Calculated properties

compound  space group  system  theory  electron affinity [eV]
Al$_{2}$CTe(11$\bar{2}$0) slab  R3m  slab thickness = 5.4 Å  DFT-PBEsol  4.25
ordered GaP$_{0.5}$As$_{0.5}$(100) slab  Pmn2$_{1}$  slab thickness = 4.0 Å  PBE+D3(BJ)  3.56